GGA-PBEsol run on AuIn in P63/mmc finished: atomic volume = 21.9 A^3/atom
PBEsol+SOC run on Ti2ZnAl3 in R-3m finished: density of states within about 0.2 eV of the Fermi energy = 0.629 states/eV per atom
GGA-PBEsol run on TiNi5Sb in P4/mmm, on the lattice of TiPd5Sb finished: bulk resistivity at room temperature = 85.4 micro-ohm cm
r²SCAN+rVV10 run on Ca2RhNiZn in Imm2, at 6 GPa finished: atomic volume = 17.9 A^3/atom
GGA-PBEsol run on Hf2Nb3Pt in R-3m finished: elastic constant C33 = 298.4 GPa, elastic constant C44 = 66.88 GPa, polycrystalline Poisson's ratio ν (Hill average) = 0.328, polycrystalline longitudinal sound velocity = 4.671 km/s, transverse elastic wave velocity in the polycrystal = 2.365 km/s, Θ_D (elastic) = 297.9 K
r²SCAN+D3(BJ) run on C6N6O3 in P63/m finished: c = 5.388 Å, mass density = 1.753 g cm⁻³, average nearest-neighbour interatomic distance = 1.200 Å, shortest O–neighbor distance in the first coordination shell = 1.226 Å, maximum first-shell O–neighbour separation r_max = 1.226 Å
r²SCAN run on Y2CuSn in P4/mmm, on the lattice of Y2AgSn finished: minimum optical phonon frequency ω_min at the Γ point (imaginary modes negative) = 13.14 cm^-1
TASK run on Pb2SnZnSe4 in Pm, on the lattice of Pb2SnZnS4 finished: theoretical minimum direct energy gap = 1.991 eV